First-principles data

Q: What does r2SCAN+rVV10 give for a freestanding (101)-oriented tetragonal ZrO<sub>2</sub> (P42/nmc) thin film with a thickness of 2 cation layers (reference cell for hkl: 3.6 × 3.6 × 5.2 Å, adsorbate loading per face: 4 H<sub>2</sub>O per 45 Å²) (remark: not checked against measurements)?
A: The interlayer relaxation between cation layers 1 and 2 relative to the bulk (numbered from the surface, averaged over both faces) is 3.4 %.

Task: estimate the r2SCAN+rVV10 result for a free-standing (011) film of 8 cation layers cut from polar orthorhombic (Pca21) HfO2 (polar axis c, with 1 × (3 O replaced by 2 N) on each face per 37 Å² cell) (remark: not checked against measurements).
Answer: percent change in the distance between cation planes 1 and 2 with respect to the bulk (counting from the positively polarized surface) -23.0 %, percent change in the distance between cation planes 2 and 3 with respect to the bulk (counting from the positively polarized surface) 7.0 %, percent change in the distance between cation planes 3 and 4 with respect to the bulk (counting from the positively polarized surface) 9.2 %, percent change in the distance between cation planes 4 and 5 with respect to the bulk (counting from the positively polarized surface) -8.8 %, percent change in the distance between cation planes 5 and 6 with respect to the bulk (counting from the positively polarized surface) 5.9 % and percent change in the distance between cation planes 6 and 7 with respect to the bulk (counting from the positively polarized surface) -4.1 %